Calculated properties

formula & symmetry & functional & result \\
\hline
MnB2S4O16 & P21/c & r2SCAN+U & V$_{zz}$(Mn) 3.78 ×10²¹ V/m²; η of the EFG at Mn 0.49; absolute value of the nuclear quadrupole coupling constant of manganese 30.2 MHz; maximum manganese nuclear quadrupole resonance (NQR) frequency 8.68 MHz; V$_{zz}$(B) 0.37 ×10²¹ V/m²; η of the EFG at B 0.44 \\
NiSO$_4$ & Cmcm, No. 63 & r2SCAN+U & dE_g/dP 28.8 meV/GPa; computed hydrostatic deformation potential of the gap (dE_g/dlnV) -2.52 eV; computed a$_V$ (lowest direct gap) -2.30 eV; volume dependence of the magnetic moment, ∂ln m/∂ln V 0.00; bulk modulus under hydrostatic loading 87.6 GPa \\
YNiGa$_2$Al$_2$ & Cmcm, No. 63 & DFT-r2SCAN & Bader volume averaged over Y sites 15.7 Å³; Bader volume averaged over Ni sites 25.1 Å³; Bader volume averaged over Ga sites 20.4 Å³; Bader volume averaged over Al sites 10.1 Å³ \\
CsTiP$_2$S$_8$ & Cc, No. 9 & r2SCAN+rVV10 & effective mass of holes in the b direction 2.0 m_0; hole mass m$_h$ at 4 degrees from [101] 5.6 m_0; hole mass m$_h$ at 19 degrees from [10−1] 32 m_0 \\
Y$_3$Sc$_3$IrSi$_2$ & P-62m, No. 189 & DFT-r2SCAN & small-sphere absorption in water over the 400–700 nm range 17 μm²/μm³; small-sphere absorption in water over the 700–1350 nm range 6.2 μm²/μm³ \\
CuGaO$_2$ & I-42d, No. 122 & DFT-r2SCAN & Im ε$_{inter}$ at ħω = 0.5 eV 10; Im ε$_{inter}$ at ħω = 0.75 eV 8.4; Im ε$_{inter}$ at ħω = 1 eV 4.1; Im ε$_{inter}$ at ħω = 1.25 eV 3.1; Im ε$_{inter}$ at ħω = 1.5 eV 2.3; Im ε$_{inter}$ at ħω = 2 eV 1.5 \\
NbCoCuAl & F-43m & DFT-r2SCAN & largest magnetic moment from the spin density integrated over an atomic sphere 1.01 μ_B \\
Sr$_6$Pt$_2$Ag & P-31m, No. 162 & DFT-r2SCAN & CIELAB lightness L* 84; CIELAB a* (+ red, − green) -8; b* 28; CIELAB chroma C* 29 \\